We ran r2SCAN with spin–orbit coupling on Li2MgHfO4 (space group I-4m2) and found that its valence-band spin splitting is 1 meV and its conduction-band spin splitting Δc is 0.00 meV.
We ran r2SCAN with spin–orbit coupling on the copper magnesium vanadium oxide CuMgVO4 (space group Cmcm) and found that its valence-band spin splitting is 0.00 meV, its linear-in-k valence-band spin-splitting parameter is 0.00 eV Å, its conduction-band spin splitting Δc is 0.00 meV and its spin-splitting strength α in the conduction band is 0.00 eV Å.
We ran r2SCAN with spin–orbit coupling on V3O6(AsO4) (space group P-4m2) and found that its valence-band spin splitting is 0.00 meV and its conduction-band spin splitting Δc is 0.00 meV.
When Y2H2Br3Cl (space group P3m1) is calculated with r2SCAN with spin–orbit coupling, the valence-band spin splitting is 15 meV, the linear-in-k valence-band spin-splitting parameter is 0.12 eV Å and the conduction-band spin splitting Δc is 5 meV.
We ran r2SCAN with spin–orbit coupling on m-MgB12C2 and found that its valence-band spin splitting is 0.00 meV, its linear-in-k valence-band spin-splitting parameter is 0.00 eV Å, its conduction-band spin splitting Δc is 0.00 meV and its spin-splitting strength α in the conduction band is 0.00 eV Å.
When IO2 (iodine dioxide) (space group P21/c) is calculated with r2SCAN with spin–orbit coupling, the valence-band spin splitting is 0.00 meV, the linear-in-k valence-band spin-splitting parameter is 0.00 eV Å, the conduction-band spin splitting Δc is 0.00 meV and the spin-splitting strength α in the conduction band is 0.00 eV Å.
When Na2AsTe2 (space group P212121) is calculated with r2SCAN with spin–orbit coupling, the valence-band spin splitting is 65 meV and the conduction-band spin splitting Δc is 23 meV.
When the rubidium calcium bromide RbCa2Br5 (space group Immm) is calculated with r2SCAN with spin–orbit coupling, the valence-band spin splitting is 0.00 meV, the linear-in-k valence-band spin-splitting parameter is 0.00 eV Å, the conduction-band spin splitting Δc is 0.00 meV and the spin-splitting strength α in the conduction band is 0.00 eV Å.
We ran r2SCAN with spin–orbit coupling on YAuGeS3 (space group Cmcm) and found that its valence-band spin splitting is 0.00 meV, its linear-in-k valence-band spin-splitting parameter is 0.00 eV Å, its conduction-band spin splitting Δc is 0.00 meV and its spin-splitting strength α in the conduction band is 0.00 eV Å.
When the cesium mercury aluminum sulfide CsHg2AlS4 (space group I222) is calculated with r2SCAN with spin–orbit coupling, the valence-band spin splitting is 0.00 meV, the linear-in-k valence-band spin-splitting parameter is 0.07 eV Å, the conduction-band spin splitting Δc is 0.00 meV and the spin-splitting strength α in the conduction band is 0.12 eV Å.
When the calcium gold tin sulfide CaAu2SnS4 (space group I222) is calculated with r2SCAN with spin–orbit coupling, the valence-band spin splitting is 9 meV, the linear-in-k valence-band spin-splitting parameter is 0.13 eV Å, the conduction-band spin splitting Δc is 5 meV and the spin-splitting strength α in the conduction band is 0.26 eV Å.
When the cesium yttrium sulfide CsY5S8 (space group C2/m) is calculated with r2SCAN with spin–orbit coupling, the valence-band spin splitting is 0.00 meV, the linear-in-k valence-band spin-splitting parameter is 0.00 eV Å, the conduction-band spin splitting Δc is 0.00 meV and the spin-splitting strength α in the conduction band is 0.00 eV Å.
When ordered Ba0.5Sr0.5CrO4 (space group R-3) is calculated with r2SCAN with spin–orbit coupling, the valence-band spin splitting is 0.00 meV, the linear-in-k valence-band spin-splitting parameter is 0.00 eV Å, the conduction-band spin splitting Δc is 0.00 meV and the spin-splitting strength α in the conduction band is 0.00 eV Å.
When CaBrCl (space group P21/m) is calculated with r2SCAN with spin–orbit coupling, the valence-band spin splitting is 0.00 meV, the linear-in-k valence-band spin-splitting parameter is 0.00 eV Å, the conduction-band spin splitting Δc is 0.00 meV and the spin-splitting strength α in the conduction band is 0.00 eV Å.
We ran r2SCAN with spin–orbit coupling on Ba2Ag2SeSF2 (space group P4mm) and found that its valence-band spin splitting is 0.00 meV, its conduction-band spin splitting Δc is 0.00 meV and its spin-splitting strength α in the conduction band is 0.09 eV Å.
We ran r2SCAN with spin–orbit coupling on the strontium lanthanum tantalum oxide Sr2LaTa3O11 (space group Immm) and found that its valence-band spin splitting is 0.00 meV, its linear-in-k valence-band spin-splitting parameter is 0.00 eV Å, its conduction-band spin splitting Δc is 0.00 meV and its spin-splitting strength α in the conduction band is 0.00 eV Å.
We ran r2SCAN with spin–orbit coupling on the calcium zirconium nitride CaZr4N6 (space group Cmcm) and found that its valence-band spin splitting is 0.00 meV, its linear-in-k valence-band spin-splitting parameter is 0.00 eV Å, its conduction-band spin splitting Δc is 0.00 meV and its spin-splitting strength α in the conduction band is 0.00 eV Å.
We ran r2SCAN with spin–orbit coupling on the thallium strontium bromide Tl2SrBr4 (space group C2/m) and found that its valence-band spin splitting is 0.00 meV, its linear-in-k valence-band spin-splitting parameter is 0.00 eV Å, its conduction-band spin splitting Δc is 0.00 meV and its spin-splitting strength α in the conduction band is 0.00 eV Å.
When the cesium potassium lutetium antimonide Cs2KLuSb2 (space group Ibam) is calculated with r2SCAN with spin–orbit coupling, the valence-band spin splitting is 0.00 meV, the linear-in-k valence-band spin-splitting parameter is 0.00 eV Å, the conduction-band spin splitting Δc is 0.00 meV and the spin-splitting strength α in the conduction band is 0.00 eV Å.
When TlNpO3(TeO3) (space group P1) is calculated with r2SCAN with spin–orbit coupling, the valence-band spin splitting is 210 meV and the conduction-band spin splitting Δc is 30 meV.
When K2NiF4-type strontium orthostannate (space group I4/mmm) is calculated with r2SCAN with spin–orbit coupling, the valence-band spin splitting is 0.00 meV, the linear-in-k valence-band spin-splitting parameter is 0.00 eV Å, the conduction-band spin splitting Δc is 0.00 meV and the spin-splitting strength α in the conduction band is 0.00 eV Å.
We ran r2SCAN with spin–orbit coupling on Ra3HgTa2O9 (space group P-3m1) and found that its valence-band spin splitting is 0.00 meV, its linear-in-k valence-band spin-splitting parameter is 0.00 eV Å, its conduction-band spin splitting Δc is 0.00 meV and its spin-splitting strength α in the conduction band is 0.00 eV Å.
We ran r2SCAN with spin–orbit coupling on CsPaOS2 (space group P21/m) and found that its valence-band spin splitting is 0.00 meV, its linear-in-k valence-band spin-splitting parameter is 0.00 eV Å, its conduction-band spin splitting Δc is 0.00 meV and its spin-splitting strength α in the conduction band is 0.00 eV Å.
When K2Po(OH)6 (space group R-3) is calculated with r2SCAN with spin–orbit coupling, the valence-band spin splitting is 0.00 meV, the linear-in-k valence-band spin-splitting parameter is 0.00 eV Å, the conduction-band spin splitting Δc is 0.00 meV and the spin-splitting strength α in the conduction band is 0.00 eV Å.
We ran r2SCAN with spin–orbit coupling on PaO2Br (space group Cmcm) and found that its valence-band spin splitting is 0.00 meV, its linear-in-k valence-band spin-splitting parameter is 0.00 eV Å, its conduction-band spin splitting Δc is 0.00 meV and its spin-splitting strength α in the conduction band is 0.00 eV Å.
We ran r2SCAN with spin–orbit coupling on the barium lead tin selenide BaPbSn2Se4 (space group P2/m) and found that its valence-band spin splitting is 0.00 meV, its linear-in-k valence-band spin-splitting parameter is 0.00 eV Å, its conduction-band spin splitting Δc is 0.00 meV and its spin-splitting strength α in the conduction band is 0.00 eV Å.
We ran r2SCAN with spin–orbit coupling on Li5Ca9(BO3)7F2 (space group P1) and found that its valence-band spin splitting is 0.00 meV and its conduction-band spin splitting Δc is 0.00 meV.
When the cesium thallium lanthanum oxide Cs2TlLaO4 (space group I-4) is calculated with r2SCAN with spin–orbit coupling, the valence-band spin splitting is 97 meV and the conduction-band spin splitting Δc is 0.00 meV.
We ran r2SCAN with spin–orbit coupling on the cesium lutetium sulfide CsLuS2 (space group P63/mmc) and found that its valence-band spin splitting is 0.00 meV, its linear-in-k valence-band spin-splitting parameter is 0.00 eV Å, its conduction-band spin splitting Δc is 0.00 meV and its spin-splitting strength α in the conduction band is 0.00 eV Å.
When C10H18FNO3 (space group P21) is calculated with r2SCAN with spin–orbit coupling, the valence-band spin splitting is 0.00 meV and the conduction-band spin splitting Δc is 0.00 meV.
When Li4BiInO6 (space group C2) is calculated with r2SCAN with spin–orbit coupling, the valence-band spin splitting is 2 meV and the conduction-band spin splitting Δc is 0.00 meV.
We ran r2SCAN with spin–orbit coupling on PaHI6 (space group C2/m) and found that its valence-band spin splitting is 0.00 meV, its linear-in-k valence-band spin-splitting parameter is 0.00 eV Å, its conduction-band spin splitting Δc is 0.00 meV and its spin-splitting strength α in the conduction band is 0.00 eV Å.